Computed values

Ta2Nb3Ru5 (space group P2/m, #10), neutral Ta vacancy defect, 30-atom supercell, referenced to the pure elements by r2SCAN meta-GGA → formation energy 3.38 eV
Mn2Pd7Sn3 (space group I4/mmm, #139), neutral Mn-on-Sn antisite (8-fold site), 24-atom supercell, referenced to the pure elements by r2SCAN+rVV10 → formation energy 0.48 eV
HfSn3S6Se2 (space group P3m1, #156), neutral interstitial Sn, 36-atom supercell, referenced to the pure elements by vdW-DF2 (remark: doubtful: it includes the strain energy of another functional's geometry) → formation energy 0.94 eV
V12Al3Ge (space group Pmmm, #47), neutral vanadium-on-Al antisite (site 2 of 2), 32-atom supercell, referenced to the pure elements by r2SCAN meta-GGA → formation energy 0.37 eV
Zr4PtGa3 (space group Pmm2), neutral Ga interstitial, 32-atom cell, from the pure elements by r2SCAN meta-GGA → formation energy 1.30 eV
Hf3Zr3TiN8 (space group R-3m, #166), neutral C interstitial, 60-atom supercell, referenced to the pure elements by r2SCAN+SOC (remark: doubtful: it includes the strain energy of another functional's geometry) → formation energy 3.60 eV
Sc3Te4 (space group Cmmm, #65), neutral Te-on-Sc antisite (site 2 of 2), Sc-rich environment, 28 atoms per supercell by r2SCAN meta-GGA → formation energy 5.94 eV
Cd5S2Se3 (space group I-4m2, #119), neutral Cd vacancy defect (next to 4 Se), 30-atom supercell, referenced to the pure elements by vdW-DF2 (remark: doubtful: it includes the strain energy of another functional's geometry) → formation energy 2.46 eV
SrMgPdSi2 (space group I-4m2, #119), neutral Pd-on-Si antisite, 25-atom supercell, referenced to the pure elements by r2SCAN+rVV10 → formation energy 0.23 eV
Sn3Ge4 (space group P-1, #2), neutral Sn vacancy defect (site 3 of 3), Ge-rich environment, 28 atoms per supercell by DFT-LDA (remark: doubtful: it includes the strain energy of another functional's geometry) → formation energy 2.21 eV
K2AgVS4 (space group C2/c, #15), neutral vanadium-on-Ag antisite, 32-atom supercell, referenced to the pure elements by PET-OMAD-S (machine-learned potential) → formation energy -1.18 eV
CaTl3 (space group Pm-3m), neutral Tl-on-Ca antisite, 32-atom cell, Ca-rich by r2SCAN meta-GGA → formation energy 1.84 eV
Ba4Ag2Ga (space group R-3m), neutral Ag vacancy, 28-atom cell, from the pure elements by r2SCAN+SOC (remark: doubtful: it includes the strain energy of another functional's geometry) → formation energy 0.62 eV
Ba2NiGe (space group R3m, #160), neutral Ge vacancy defect, 28-atom supercell, referenced to the pure elements by r2SCAN meta-GGA → formation energy 2.18 eV
Ag4Cu3 (space group R3m, #160), neutral interstitial Cu, Ag-rich environment, 28 atoms per supercell by r2SCAN+D3(BJ) (remark: doubtful: it includes the strain energy of another functional's geometry) → formation energy 1.30 eV
Ba2AgZn3Sn4 (space group P-4m2, #115), neutral interstitial Sn, 30-atom supercell, referenced to the pure elements by SG4 (remark: doubtful: it includes the strain energy of another functional's geometry) → formation energy 1.41 eV
MgSc6HfN8 (space group C2/m, #12), neutral N vacancy defect (next to 1 Mg and 5 Sc), 48-atom supercell, referenced to the pure elements by PET-OMAD-S (machine-learned potential) → formation energy 3.57 eV
TaCu2Al (space group P4/mmm, #123), neutral Al vacancy defect, 32-atom supercell, referenced to the pure elements by SOGGA11 (remark: doubtful: it includes the strain energy of another functional's geometry) → formation energy 1.02 eV
GaAl5Sb6 (space group Pmm2, #25), neutral Sb vacancy defect (site 4 of 4), 48-atom supercell, referenced to the pure elements by HSE06 hybrid DFT (remark: doubtful: it includes the strain energy of another functional's geometry) → formation energy 4.03 eV
Hf4NbC2N3 (space group I4mm, #107), neutral Nb vacancy defect, 50-atom supercell, referenced to the pure elements by r2SCAN meta-GGA (remark: doubtful) → formation energy 3.81 eV
La8Ir5Ni (space group I-4, #82), neutral Ir vacancy defect (site 1 of 2), 28-atom supercell, referenced to the pure elements by optB88-vdW (remark: doubtful: it includes the strain energy of another functional's geometry) → formation energy 1.19 eV
AgCu4F8 (space group C2/m, #12), neutral F vacancy defect (site 2 of 3), 26-atom supercell, referenced to the pure elements by HSE06 hybrid DFT (remark: doubtful: it includes the strain energy of another functional's geometry) → formation energy 3.31 eV
Zr3TiWSi3 (space group P-6c2, #188), neutral interstitial Si, 32-atom supercell, referenced to the pure elements by DFT-LDA (remark: doubtful: it includes the strain energy of another functional's geometry) → formation energy -0.51 eV
Y3Pd2Zn (space group P-3m1, #164), neutral Y vacancy defect (next to 4 Pd and 4 Zn), 36-atom supercell, referenced to the pure elements by r2SCAN+SOC → formation energy 1.86 eV
Ca3Pt2Ga9 (space group C2/m), neutral Ca vacancy (12-fold site), 28-atom cell, from the pure elements by HSE06 hybrid DFT (remark: doubtful: it includes the strain energy of another functional's geometry) → formation energy 2.10 eV
Cs3CdBr5 (space group I4/mcm, #140), neutral Cs vacancy defect (11-fold site), 36-atom supercell, referenced to the pure elements by r2SCAN meta-GGA → formation energy 5.06 eV
Ti5Sn3O (space group P63/mcm), neutral Sn-on-Ti antisite (8-fold site), 36-atom cell, from the pure elements by DFT-LDA (remark: doubtful: it includes the strain energy of another functional's geometry) → formation energy 2.10 eV
LaRuIn (space group P31m), neutral Ru vacancy (next to 3 In and 6 La), 27-atom cell, from the pure elements by PET-OMat-S (machine-learned potential) → formation energy -0.17 eV
ZrTaW14 (space group Cmmm, #65), neutral W vacancy defect (site 3 of 6), 32-atom supercell, referenced to the pure elements by SevenNet-0 (machine-learned potential) → formation energy 2.22 eV
Hf3Zr4CN6 (space group P1, #1), neutral N vacancy defect (site 1 of 6), 28-atom supercell, referenced to the pure elements by PET-OMat-S (machine-learned potential) → formation energy 3.50 eV
W3Ru3Pt2 (space group Pmmm), neutral Pt vacancy, 32-atom cell, from the pure elements by OFR2 (remark: doubtful: it includes the strain energy of another functional's geometry) → formation energy 3.95 eV
Ca5InSi2 (space group Fmmm, #69), neutral interstitial Si, 32-atom supercell, referenced to the pure elements by PET-OMat-S (machine-learned potential) → formation energy 0.36 eV